First-principles data

formula & symmetry & case & method & remark & result \\
\hline
cubic ZrC & Fm$\bar{3}$m, cubic & Mg diffusion via vacancies, on Zr's site, paired with a vacancy of Zr, rich limits set by the pure elements or spontaneous vacancies, ignoring other compounds & optB86b-vdW on r2SCAN geometries & the same calculation in r2SCAN missed its lab check; a lower path may be missing; diffusion in real samples may be far faster & E$_{a}$ for diffusion, equilibrium c$_{v}$, Zr-rich 11.29 eV; E$_{a}$ for diffusion, equilibrium c$_{v}$, C-rich 10.11 eV \\
RuSi & Pm-3m & Ir migration by the vacancy mechanism, on Si's site, paired with a vacancy of Si, rich limits set by the pure elements or spontaneous vacancies, ignoring other compounds & RPBE on r2SCAN geometries & the same calculation in r2SCAN missed its lab check; an upper bound; diffusion in real samples may be far faster & E$_{a}$ for diffusion, equilibrium c$_{v}$, Ru-rich 1.52 eV; E$_{a}$ for diffusion, equilibrium c$_{v}$, Si-rich 1.99 eV \\
hexagonal NbSi$_{2}$ & P6$_{2}$22, hexagonal & Ga diffusion via vacancies, on Si's site, paired with a vacancy of Si, rich limits set by the pure elements or spontaneous vacancies, ignoring other compounds & PBEsol on r2SCAN geometries & the same calculation in r2SCAN missed its lab check; diffusion in real samples may be far faster & E$_{a}$ for diffusion, equilibrium c$_{v}$, Nb-rich 2.51 eV; E$_{a}$ for diffusion, equilibrium c$_{v}$, Si-rich 3.49 eV \\
hexagonal Ti$_{3}$SiC$_{2}$ & P6$_{3}$/mmc, hexagonal & Ga diffusion via vacancies, on Si's site, paired with a vacancy of Si & optB86b-vdW on r2SCAN geometries & the same calculation in r2SCAN missed its lab check; diffusion in real samples may be far faster & diffusion activation energy at the equilibrium vacancy concentration, bulk Si reference 3.20 eV \\
tetragonal MoSi$_{2}$ & I4/mmm, tetragonal & Pd diffusion via vacancies, on Mo's site, paired with a vacancy of Mo, rich limits set by the pure elements or spontaneous vacancies, ignoring other compounds & r2SCAN & this method missed its lab check; may not be converged with the cell's size; an upper bound; diffusion in real samples may be far faster & E$_{a}$ for diffusion, equilibrium c$_{v}$, Mo-rich 9.96 eV; E$_{a}$ for diffusion, equilibrium c$_{v}$, Si-rich 8.55 eV \\
RuTi & Pm-3m & Li migration by the vacancy mechanism, on Ru's site, paired with a vacancy of Ru, rich limits set by the pure elements or spontaneous vacancies, ignoring other compounds & RPBE on r2SCAN geometries & the same calculation in r2SCAN missed its lab check; an upper bound; diffusion in real samples may be far faster & E$_{a}$ for diffusion, equilibrium c$_{v}$, Ru-rich 6.35 eV; E$_{a}$ for diffusion, equilibrium c$_{v}$, Ti-rich 4.87 eV \\
hexagonal WC & P$\bar{6}$m2, hexagonal & Rh diffusion via vacancies, on W's site, paired with a vacancy of W, rich limits set by the pure elements or spontaneous vacancies, ignoring other compounds & RPBE on r2SCAN geometries & the same calculation in r2SCAN missed its lab check; diffusion in real samples may be far faster & E$_{a}$ for diffusion, equilibrium c$_{v}$, W-rich 9.28 eV; E$_{a}$ for diffusion, equilibrium c$_{v}$, C-rich 8.87 eV \\